Computed values

Q: What does HISS give for interstitial H in amorphous In-Al-Zn oxide (In:Al:Zn = 3:1:2) (154-atom sample no. 5) (remark: a learned potential made the glass; the activation energy is too high, to judge by measurements on In-Ga-Zn oxides)?
A: The activation energy for long-range migration out of the deepest trap site, charge +1 is 1.34 eV.

Task: estimate the HSE06 (relaxed in HSE06) result for interstitial H in amorphous In2O3 (in cells of 150 atoms) (150-atom sample no. 4) (remark: a learned potential made the glass; the activation energy is too high, to judge by measurements on In-Ga-Zn oxides).
Answer: activation energy for long-range migration out of the deepest trap site, charge +1 1.34 eV

Q: What does DD-PBE0 give for V_O in a-Ga-Zn-O (Ga:Zn = 1:5) (150-atom sample no. 6) (remark: a learned potential made the glass; not checked against measurements; corrected for the glass's own relaxation)?
A: The activation energy for long-range migration out of the deepest trap site, charge +2 is 1.65 eV.

Task: estimate the HSE06 hybrid DFT result for amorphous SnO2 containing an H_i defect (156-atom sample no. 6) (remark: a learned potential made the glass; the activation energy is too high, to judge by measurements on In-Ga-Zn oxides).
Answer: activation energy for long-range migration out of the deepest trap site, charge +1 1.42 eV